Simulation summary

LAK on r2SCAN geometries gives a Ga atom (bonded to 5 O at 1.88 to 2.08 Å) in amorphous InGaZnO4 (cooled at 3 K/ps) (defect-free, quenched sample 1) (remark: such values missed their lab check; a learned potential made the glass) a quadrupole coupling C_Q of ⁷¹Ga of -8.9 MHz.
LAK on r2SCAN geometries predicts that a Ga atom (bonded to 5 O; 3.97 Å from the defect) at an O vacancy holding one H (charge -1; as H on metal; the missing O was bonded to 3 Ga; nearest metals Ga at 1.6 Å, In at 1.8 Å, Ga at 2.1 Å, Ga at 3.1 Å and Ga at 3.4 Å) in amorphous In-Ga mixed oxide with a molar In-to-Ga ratio of 1:5 (remark: such values missed their lab check; a learned potential made the glass; metals trap two of the electrons, and in HSE06 such forms are almost never as stable as charge +1) has a quadrupole coupling C_Q of ⁷¹Ga of 18.2 MHz.
r2SCAN meta-GGA predicts that a Ga atom (bonded to 4 O; 3.92 Å from the defect) at interstitial H (charge -1; as a hydroxyl; nearest metals Ga at 2.3 Å, In at 2.4 Å, Ga at 2.6 Å, Zn at 2.6 Å and In at 2.6 Å) in amorphous In-Ga-Zn oxide (In:Ga:Zn = 1:2:1) (remark: such values missed their lab check; a learned potential made the glass; metals trap two of the electrons, and in HSE06 such forms are almost never as stable as charge +1; includes a lasting rearrangement of the glass) has a quadrupole coupling C_Q of ⁷¹Ga of -19.2 MHz and a field-gradient asymmetry η of 0.80.
r2SCAN meta-GGA gives a Ga atom (bonded to 5 O; to 4 O without the defect; 3.84 Å from the defect) at an O vacancy holding one H (charge -1; as H on metal; the missing O was bonded to 1 In, 1 Ga and 1 Zn; nearest metals Zn at 1.8 Å, In at 2.3 Å, Ga at 2.8 Å, Zn at 3.2 Å and Ga at 3.5 Å) in amorphous InGaZnO_x (In/Ga/Zn molar ratio 1/3/2) (remark: such values missed their lab check; a learned potential made the glass; metals trap two of the electrons, and in HSE06 such forms are almost never as stable as charge +1; includes a lasting rearrangement of the glass) a quadrupole coupling C_Q of ⁷¹Ga of -15.1 MHz and a field-gradient asymmetry η of 0.70.
LAK on r2SCAN geometries gives a Ga atom (bonded to 5 O; 3.19 Å from the defect) at interstitial H (charge +1; as a hydroxyl; nearest metals Ga at 2.5 Å, Ga at 2.6 Å, Ga at 2.6 Å, Ga at 3.2 Å and Ga at 3.3 Å) in amorphous Ga2O3 (remark: such values missed their lab check; a learned potential made the glass) a quadrupole coupling C_Q of ⁷¹Ga of -13.2 MHz.
r2SCAN meta-GGA predicts that a Ga atom (bonded to 4 O at 1.82 to 1.93 Å) in amorphous InGaZnO_x (In/Ga/Zn molar ratio 5/1/6) (quenched sample no. 1, free of defects) (remark: such values missed their lab check; a learned potential made the glass) has a quadrupole coupling C_Q of ⁷¹Ga of 18.1 MHz and a field-gradient asymmetry η of 0.63.
HSE06 on r2SCAN geometries gives a Ga atom (bonded to 4 O; 2.81 Å from the defect) at interstitial H (charge +1; as a hydroxyl; nearest metals Zn at 2.4 Å, Zn at 2.5 Å, Zn at 2.5 Å, Zn at 2.6 Å and Ga at 2.8 Å) in amorphous InGaZnO_x (In/Ga/Zn molar ratio 1/3/6) (remark: such values missed their lab check; a learned potential made the glass) a quadrupole coupling C_Q of ⁷¹Ga of 20.9 MHz.
r2SCAN meta-GGA gives a Ga atom (bonded to 4 O; 2.89 Å from the defect) at interstitial H (charge -1; as a hydroxyl; nearest metals Zn at 2.4 Å, Zn at 2.4 Å, Zn at 2.4 Å, Ga at 2.9 Å and Zn at 2.9 Å) in amorphous Ga-Zn mixed oxide with a molar Ga-to-Zn ratio of 1:5 (remark: such values missed their lab check; a learned potential made the glass; metals trap two of the electrons, and in HSE06 such forms are almost never as stable as charge +1) a quadrupole coupling C_Q of ⁷¹Ga of 14.5 MHz and a field-gradient asymmetry η of 0.67.
HSE06 on r2SCAN geometries predicts that a Ga atom (bonded to 4 O; 3.48 Å from the defect) at interstitial H (charge -1; as H on metal; nearest metals Ga at 1.6 Å, In at 2.7 Å, Zn at 2.8 Å, In at 3.1 Å and Ga at 3.5 Å) in amorphous In-Ga-Zn oxide (In:Ga:Zn = 2:2:1) (remark: such values missed their lab check; a learned potential made the glass; usually not the lowest form at this charge; includes a lasting rearrangement of the glass) has a quadrupole coupling C_Q of ⁷¹Ga of 22.4 MHz.
LAK on r2SCAN geometries gives a Ga atom (bonded to 4 O at 1.83 to 1.89 Å) in amorphous InGaZnO_x (In/Ga/Zn molar ratio 3/1/2) (quenched sample no. 6, free of defects) (remark: such values missed their lab check; a learned potential made the glass) a quadrupole coupling C_Q of ⁷¹Ga of 18.2 MHz.
r2SCAN meta-GGA gives a Ga atom (bonded to 5 O at 1.84 to 2.09 Å) in amorphous InGaZnO_x (In/Ga/Zn molar ratio 2/1/2) (quenched sample no. 4, free of defects) (remark: such values missed their lab check; a learned potential made the glass) a quadrupole coupling C_Q of ⁷¹Ga of -20.2 MHz and a field-gradient asymmetry η of 0.13.
HSE06 on r2SCAN geometries predicts that a Ga atom (bonded to 5 O; 3.24 Å from the defect) at an O vacancy holding one H (charge -1; as H on metal; the missing O was bonded to 3 In and 1 Ga; nearest metals In at 2.0 Å, Ga at 2.1 Å, In at 2.2 Å, In at 2.4 Å and Ga at 3.2 Å) in amorphous In-Ga mixed oxide with a molar In-to-Ga ratio of 1:1 (remark: such values missed their lab check; a learned potential made the glass; it may ionize in a larger cell; metals trap two of the electrons, and in HSE06 such forms are almost never as stable as charge +1) has a quadrupole coupling C_Q of ⁷¹Ga of -13.8 MHz.
r2SCAN meta-GGA predicts that a Ga atom (bonded to 5 O; 3.05 Å from the defect) at interstitial H (charge -1; as a hydroxyl; nearest metals In at 2.4 Å, In at 2.6 Å, In at 2.7 Å, In at 2.8 Å and Ga at 3.1 Å) in amorphous In-Ga mixed oxide with a molar In-to-Ga ratio of 2:1 (remark: such values missed their lab check; a learned potential made the glass; metals trap two of the electrons, and in HSE06 such forms are almost never as stable as charge +1) has a quadrupole coupling C_Q of ⁷¹Ga of 15.4 MHz and a field-gradient asymmetry η of 0.73.
LAK on r2SCAN geometries predicts that a Ga atom (with a share of the trapped electrons; neighbours O at 1.88, 1.92 and 1.94 Å; nearest metal Ga at 2.41 Å; 3.23 Å from the defect) at interstitial H (charge -1; as a hydroxyl; nearest metals Ga at 2.3 Å, Ga at 2.4 Å, Ga at 2.4 Å, Ga at 2.9 Å and Ga at 3.0 Å) in amorphous Ga-Zn mixed oxide with a molar Ga-to-Zn ratio of 5:1 (remark: such values missed their lab check; a learned potential made the glass; metals trap two of the electrons, and in HSE06 such forms are almost never as stable as charge +1; the sign means little, as η is near 1) has a quadrupole coupling C_Q of ⁷¹Ga of 34.6 MHz and a field-gradient asymmetry η of 0.98.